Computed values

trigonal yttrium oxide fluoride, Na_Y by r2SCAN -> distance from the Na atom to its nearest neighbour, F (charge 0) 2.21 Å, displacement of the Na atom from the lattice site (charge 0) 0.42 Å, distance from the Na atom to its nearest neighbour, F (charge -1) 2.29 Å, displacement of the Na atom from the lattice site (charge -1) 0.24 Å
amorphous In-Ga-Zn oxide (In:Ga:Zn = 1:3:2), Ga atom (neighbours O at 1.82, 1.84 and 1.88 Å; nearest metal Ga at 2.85 Å; 1.9 Å from the defect) with the most spin in its sphere at an O vacancy (charge +1; the missing O was bonded to 3 Ga; nearest metals Ga at 1.7 Å, Ga at 1.9 Å, Ga at 2.2 Å, Ga at 3.4 Å and Ga at 3.5 Å) by HSE06 on r²SCAN geometries (remark: not checked against measurements; a learned potential made the glass; this method's Ga and In couplings were 30 to 70% too small in two measured radicals; the isotropic part lacks core polarization; this form is never the stable one in HSE06) -> isotropic ⁶⁹Ga hyperfine coupling 1452 MHz, principal ⁶⁹Ga hyperfine value (smallest in size) 1383 MHz, principal ⁶⁹Ga hyperfine value (middle in size) 1387 MHz, principal ⁶⁹Ga hyperfine value (largest in size) 1588 MHz
adsorbed CH4 on NiAl(110) (mixed Al/Ni termination, Al precoverage 12.8 nm⁻²), in-plane cell area 0.94 nm² by optB88-vdW//rev-vdW-DF2 (remark: the same calculation in rev-vdW-DF2 missed its lab check on clean surfaces) -> adsorption energy (negative if bound) -0.15 eV, change in adsorption energy from the clean surface (positive if weaker) 0.00 eV
palladium(IV) fluoride (space group Fdd2) by rev-vdW-DF2 -> highest phonon frequency, without LO-TO splitting 637 cm-1, zero-point energy 0.057 eV/atom, vibrational entropy at 298 K per mole of formula units 117.4 J/(mol K)
tetragonal (P42/nmc) ZrO2, clamped to the polar phase's (011) plane at +3% biaxial strain, in its own lowest orientation by LDA (remark: not checked against measurements; the tetragonal cell is distorted, and is tetragonal only on average) -> shortest edge of the pseudocubic cell 5.028 Å, middle edge of the pseudocubic cell 5.029 Å, longest edge of the pseudocubic cell 5.370 Å
aqueous reaction H3PO4 + H10N6OSi4 (SMILES O[Si]12N[SiH]3N[SiH](N[SiH](N3)N1)N2) → H13N6O5PSi4 (SMILES N[SiH]1N[SiH]2N[SiH](N1)N[Si](O)(OP(=O)(O)O)N2), undissociated species, c = 1 mol/L, pure H2O as implicit solvent only by r²SCAN-D4/SMD//B3LYP-D4 (remark: checked against only a few measurements) -> Gibbs energy of reaction at 25 °C -144.5 kJ/mol
F-43m InP containing 6.1×10²⁰ cm⁻³ of Se_P defects (3.12% of P sites), ordered neutral dopants, lattice constants fixed at pristine r2SCAN+rVV10 values by r2SCAN (remark: not checked against measurements) -> change from spin-orbit coupling in the Fermi level's depth in the band (undoped host with as many electrons in rigid bands) -0.003 eV
a-In–Ga–Zn–O with cation ratio In:Ga:Zn = 4:1:1, In atom (neighbours O at 2.06, 2.25, 2.26, 2.27 and 2.29 Å; H at 1.83 Å; nearest metal Zn at 3.12 Å; 1.83 Å from the defect) at interstitial H (charge -1; as H on metal; nearest metals In at 1.8 Å, In at 2.0 Å, In at 2.9 Å, In at 3.0 Å and Ga at 3.0 Å) by HSE06 ΔSCF on r²SCAN geometries (remark: not checked against measurements; a learned potential made the glass; usually not the lowest form at this charge; without the cell's charged background, about 0.2 eV higher per unit of positive charge) -> core-level In 3d binding-energy shift (relative to its element's mean in the defect-free film) -0.33 eV
substrate-free HfO2 film 2 cation layers thick, cut parallel to the (-111) plane of the monoclinic P21/c crystal, 4 O removed per 44 Å² of each surface, with 2 F added in place of each by r²SCAN+rVV10 (remark: not checked against measurements; it may have no barrier to the lower form; only metastable; the k-mesh can miss a band edge) -> ionisation energy (mean of both faces) 10.06 eV, electron affinity (mean of both faces) 4.58 eV, computed band gap (counting any surface states) 5.5 eV
gas-phase reaction ZrF4(OH2) → ZrF4 + H2O by ωB97M(2)//PBE0-D3(BJ) (remark: not checked against measurements) -> bond dissociation enthalpy at 298 K 68.5 kJ/mol
Ga dangling bond (two As and one O neighbours) near the interface of Al2O3 on Ga-terminated GaAs(001), 0.8 Å into the GaAs from interface 1, the upper cation-terminated (001) face of GaAs against Al2O3, total charge 0, reaction: Ga-H + H′2 → Ga-H′ + HH′ by r2SCAN (remark: one path at one site in one model; the start was held apart, and is no minimum; not checked against measurements) -> reaction energy (final less initial state) -1.02 eV
electron-induced loss of a singly charged bromine cation from gas-phase GaFBr2 leaving neutral GaFBr and 2 free electrons by r²SCAN-D4//ωB97X-D3(BJ) (remark: not checked against measurements) -> thermochemical threshold energy at 0 K 15.32 eV
W(110) (bare) against a-Si3N4 terminated by NH2 at 4.3 per nm² and NH at 4.3 per nm², initial uptake of bis(cyclopentadienyl)dihydridomolybdenum after the inhibitor (dimethylamino)trimethylsilane (100 Pa; a full layer wherever it stays), precursor pressure of 10 Pa by transition-state theory on r²SCAN+rVV10 (no better than guessing on published processes) (remark: this method missed its lab check on sticking probabilities; first steps on ideal surfaces, not a film's selectivity; one patch of a glass that a learned potential made; the slab has a lower form; this approach missed its lab check on selectivity; uptake on W(110) is rough) -> log10 of the uptake rate on W(110) over that on Si3N4 (150 °C) 10.4, log10 of the uptake rate on W(110) over that on Si3N4 (250 °C) 8.5, log10 of the uptake rate on W(110) over that on Si3N4 (350 °C) 7.2
amorphous SiO2 with 4.1 OH per nm², surface O atom (bonded to Si, and to Si of the adsorbate; 0.4 Å below the adsorbate-free surface's top heavy atom) beside the adsorbed product of the step O-H* + SiH2(NEt2)2 → O-SiH2(NEt2)* + HNEt2, coverage 0.69 per nm² by PBEsol ΔSCF on r²SCAN+rVV10 geometries (remark: its lab check passed, but had no case like this; one small patch, and a learned potential made the glass; the surface is metastable, as it has a lower form; the product may have lower forms) -> core-level O 1s binding energy (from the vacuum level of the adsorbate-free surface, calibrated to one measured line) 538.12 eV, core-level O 1s binding-energy shift (relative to the substrate's own line) -0.04 eV
the aqueous cleavage of the Ge-H bond of GeH(GeH3)2-H (a cluster model of germanium) by water, 6 further explicit waters, in pure water, direct path with no adduct by ωB97M-V/C-PCM//B3LYP-D4 (remark: this method missed its lab check; ωB97M-V's barriers for Ge and SiGe are far above those from measured etch rates) -> Gibbs energy barrier at 25 °C (largest rise from the reactants or any minimum reached first) 208.4 kJ/mol, log10 of the Eyring rate per bond in s⁻¹ (25 °C, in pure water) -23.7
the gas-phase ion-pair formation e⁻ + SnCl2(OH2) → SnCl2⁻ + H2O⁺ + e⁻ by PBE0-D3(BJ)//ωB97X-D3(BJ) (remark: not checked against measurements) -> thermochemical threshold energy at 0 K 11.43 eV